Q: What does HSE12 give for orthorhombic Rh2O3 (Pbcn)?
A: The theoretical band gap is 3.20 eV.
Experimentally, Rh2O3 (Rh2O3-I, corundum, R-3c) has an optical gap of 1.22 eV (indirect, weak transition near 830 nm, reflectance).